We ran r²SCAN on the Co_Ti defect in L12 titanium trialuminide (substitution level 1/8) and found that its electronic density of states near the Fermi level (within about 0.4 eV) is 0.455 states/eV per atom.